First-principles data

## hydroxylated monoclinic HfO2(-111), with 2.3 terminal OH and 2.3 bridging OH per nm², surface Hf atom (bonded to 7 O; 1.6 Å below the adsorbate-free surface's top heavy atom) beside intact adsorbed NMe3, coverage 0.76 per nm²
r2SCAN ΔSCF on r2SCAN+rVV10 geometries results
remark: its lab check passed, but had no case like this; its calibration, in a metal, may not carry over; less sure for a transition metal in a compound
core-level Hf 4f7/2 binding energy (from the vacuum level of the adsorbate-free surface, calibrated to one measured line): 21.63 eV